1. amorphous As2Se3, reaction As-As + H2O → As-OH + H-As of one molecule with one As-As bond, at one 2.57 Å bond picked for a low transition state and for a low product, with the attacked As bonded to 2 Se and 1 As, and the leaving As to 2 Se and 1 As at angles of 97° and 98° to the bond, before the molecule comes: r2SCAN+rVV10 (remark: a learned potential made the glass) q_Bader(attacked As) 0.33 e, leaving As Bader charge 0.36 e